DFT results

## Ca4MgSn3 in I4/mcm
r2SCAN meta-GGA results
principal plasma energy ratio ħω_p,mid/ħω_p,max: 0.54
solar absorptance of a flat surface: 54 %
luminous transmittance in daylight (10 nm film): 23 %
LSPR quality factor −ε′/ε″ (λ = 633 nm): 0.00
633 nm reflectivity: 46 %
reflectance difference between polarizations at 633 nm: 0 points